We ran DFT (r2SCAN) on Ni<sub>3</sub>Mg<sub>2</sub>Si Laves phase and found that its formation energy from the elements is -0.4 eV per atom. We ran DFT (r2SCAN) on the (2-1-19) surface of Y8TiN6 (space group R-3) and found that its surface energy per unit area is 1.1 J m⁻². We ran DFT (r2SCAN) on intermetallic Co<sub>5</sub>Cu (space group Amm2) and found that its magnetic moment per atom is 1.5 Bohr magnetons per atom. We ran r2SCAN+rVV10 on HgAg<sub>2</sub>SiTe<sub>4</sub> (space group I-4) and found that its lattice thermal conductivity along the most conductive direction at room temperature (BTE, r2SCAN) is 0.38 W m⁻¹ K⁻¹.